Calculated properties

When Pb₄Rb₇O₁₂ [P1̄] is calculated with HSE06, the calculated band gap Eg is 1.15 eV.
When Al₄Ga₂O₉ [P3̄c1] is calculated with HSE06, the calculated band gap Eg is 6.63 eV.
We ran evGW0 on Al₃MgPTe₄ [P1] and found that its calculated band gap Eg is 3.16 eV.
When Zn₁₇Rb₁₂GeS₂₄ [C2] is calculated with HSE06, the calculated band gap Eg is 2.55 eV.
When Cu2SiSeS2 [Cc] is calculated with HSE06, the calculated band gap Eg is 2.24 eV.
We ran G0W0 with spin-orbit coupling on CdNa₂Te₂ [Ibam] and found that its calculated band gap Eg is 2.60 eV.
When GaSi₃C₃N [Pm] is calculated with G0W0 with spin-orbit coupling, the calculated band gap Eg is 3.94 eV.
We ran r²SCAN+rVV10 on MoN₂H₂ [R3m] and found that its calculated band gap Eg is 2.01 eV.
We ran HSEsol on MgAl2C2 [P42/nmc] and found that its calculated band gap Eg is 1.41 eV.
When Rh₄GeO₈ [F4̄3m] is calculated with HSE06, the calculated band gap Eg is 2.33 eV.
We ran HSE06 on Ge₁₇Se₂ [P2₁/m] and found that its calculated band gap Eg is 0.82 eV.
We ran r2SCAN on Cd₂Ti₂O [P3̄m1] and found that its calculated band gap Eg is 0.00 eV.
We ran HSE06 on K3Hg6Cd2VS12 [I222] and found that its calculated band gap Eg is 0.75 eV.
We ran HSE06 on inverse spinel Ga₂CuO₄ [Imma] and found that its calculated band gap Eg is 3.19 eV. As measured, Ga2CuO4 (amorphous) has an optical gap of 3.59 eV (film, as-deposited by RF sputtering, not crystallized, Tauc plot).
We ran HSE06 on Cs2Cu2TiSiO6 [P2/c] and found that its calculated band gap Eg is 2.73 eV.
We ran HSE06 on ScAl2BO6 [Pnma] and found that its calculated band gap Eg is 6.57 eV.